[r2SCAN] tetragonal Cs2HgF4 [I4/mmm, No. 139]: mean electron mass = 0.65 m_e
[r2SCAN+rVV10] orthorhombic Sn2OIF [Cmme, No. 67]: mean electron mass = 0.35 m_e
[r2SCAN+rVV10] TlInCl4 [I-42m]: mean electron mass = 2.68 m_e
[r2SCAN+rVV10] orthorhombic GaCl2 (gallium(II) chloride) [Pnna, No. 52]: mean electron mass = 0.95 m_e